{"formula": "O-deficient orthorhombic Pca2_1 HfO₂ with uncompensated vacancies on 1.56% of the O sites", "case": "Hf₃₂O₆₃ supercell, +2% biaxial strain in the (111) film plane", "xc": "r²SCAN+rVV10", "remark": "not checked against measurements", "mean strain-clamped static permittivity, electronic plus ionic": 23.2, "clamped out-of-plane dielectric constant of the film (static)": 21.6, "average high-frequency dielectric constant ε∞": 4.89, "κ along the long axis a (static, fixed strain)": 20.0, "ε22^S (static)": 25.3, "static relative permittivity εr along the polar c-axis at constant strain": 24.2}
{"formula": "amorphous In-Ga-Zn oxide (In:Ga:Zn = 1:3:2)", "case": "Ga atom (neighbours O at 1.80, 1.87 and 1.90 Å; nearest metal Zn at 2.79 Å; 1.58 Å from the defect) at an O vacancy (charge +1; the missing O was bonded to 1 Ga and 3 Zn; nearest metals Zn at 1.4 Å, Ga at 1.6 Å, Ga at 3.2 Å, Zn at 3.2 Å and Ga at 3.6 Å)", "xc": "HSE06 on r²SCAN geometries", "remark": "not checked against measurements; a learned potential made the glass; this method's Ga and In couplings were 30 to 70% too small in two measured radicals; the isotropic part lacks core polarization; this form is never the stable one in HSE06", "isotropic ⁶⁹Ga hyperfine interaction A_iso [MHz]": 1013, "gallium-69 principal hyperfine value of least magnitude [MHz]": 950, "intermediate-magnitude principal component of the gallium-69 hyperfine interaction [MHz]": 954, "largest-magnitude ⁶⁹Ga A-tensor principal component [MHz]": 1137}
{"formula": "adsorbate-free Mo (110) facet", "case": "surface Mo atom (bonded to H and 10 Mo, and to C of the adsorbate; level with the adsorbate-free surface's top heavy atom) beside the adsorbed product of the step ZnEt* → Zn* + Et* (earlier: ZnEt2 dissociates at its bond to Et), adsorbed at a surface density of 0.89 × 10¹⁴ per cm²", "xc": "r²SCAN ΔSCF on r²SCAN+rVV10 geometries", "remark": "its lab check passed, but had no case like this; the product may have lower forms", "molybdenum 3d5/2 electron binding energy below the Fermi level after calibration against a single experimental peak [eV]": 227.76, "Mo 3d5/2 BE shift from the substrate signal [eV]": -0.14, "initial-state Mo 3d5/2 chemical shift referenced to the substrate signal [eV]": 0.01, "final-state term of ΔEB(Mo 3d5/2) relative to the substrate peak [eV]": -0.15}
{"formula": "bare NiSi(010), in the setting Pnma, whose b is the shortest axis", "case": "surface Ni atom (bonded to 4 Si, and to S of the adsorbate; 0.1 Å above the adsorbate-free surface's top heavy atom) beside intact adsorbed COS, coverage 0.89 per nm²", "xc": "r²SCAN on r²SCAN+rVV10 geometries", "remark": "the thin slab distorts; the surface is metastable, as it has a lower form", "net Bader charge of the nickel atom in the ground state [e]": -0.40, "Bader charge on core-ionised Ni, counting the hole's positive charge [e]": -0.02}
{"formula": "interstitial H in amorphous In-Ga-Zn oxide (In:Ga:Zn = 1:3:6)", "case": "154-atom sample no. 2", "xc": "hybrid DFT (HSE06)", "remark": "a learned potential made the glass; the activation energy is too high, to judge by measurements", "long-range diffusion barrier relative to the most stable site, q = +1 [eV]": 1.30}
{"formula": "bare (0001) face of ruthenium", "case": "tetrakis(dimethylamido)titanium adsorbed on a full inhibitor layer of aniline (bound by aniline → C6H6N* + ½ H2; 1.9 per nm²), less one molecule per cell,, surface cell area 1.57 nm², p = 10 Pa", "xc": "transition-state theory on optB88-vdW//r²SCAN+rVV10", "remark": "not checked against measurements; with estimated vibrations", "log10 θeq of the intact molecule at 250 °C, neglecting reactions": 0.0}
{"formula": "gaseous Pt(OH)", "case": "name: hydroxoplatinum", "xc": "ωB97X-D3(BJ)", "r(Pt-O) [Å]": 1.875}
{"formula": "gaseous MoOCl(NH2)⁺", "case": "doublet, cation of: amidochlorooxomolybdenum", "xc": "ωB97X-D3(BJ)", "zero-point energy EZP [eV]": 0.837, "harmonic frequency of the softest vibrational mode [cm^-1]": 86, "maximum harmonic vibrational wavenumber [cm^-1]": 3572}
{"formula": "polar orthorhombic (Pca21) Hf0.5Zr0.5O2 with Ho on 6.25% of the cation sites and compensating vacancies on 1.56% of the O sites", "case": "stress-free, one quasi-random Hf15Zr15Ho2O63 cell", "xc": "DFT (r2SCAN)", "remark": "not checked against measurements", "lattice constant a [Å]": 5.279, "lattice constant b [Å]": 5.066, "c lattice parameter [Å]": 5.106}
{"formula": "V_O defect in the interface region of a-SiO₂ on a-InGaZnO₄", "case": "0.3 Å deep in a-SiO₂, measured from interface 1", "xc": "HISS", "remark": "one site in one model; shallow levels aren't counted; a nearby site is lower; a lower state of another sort isn't counted", "stable charge state q at EF = EV (amorphous InGaZnO₄) [e]": 2, "stable charge state with the Fermi level at the conduction band minimum of a-InGaZnO₄ [e]": 0.00}
{"formula": "zinc blende indium phosphide", "case": "interstitial Mn atom", "xc": "r²SCAN+rVV10 with HSE06 band edges", "remark": "a lower state may be missing; less sure for a partly filled d or f shell", "(2+/1+) defect level above the top of the valence band [eV]": 1.40, "(2+/1+) defect level below the bottom of the conduction band [eV]": 0.01}
{"formula": "dissociative attachment process e + IrClBr → Cl⁻ + IrBr in the gas phase", "xc": "B2GP-PLYP-D3(BJ)//ωB97X-D3(BJ)", "remark": "not checked against measurements", "thermochemical threshold at 0 K [eV]": 0.35}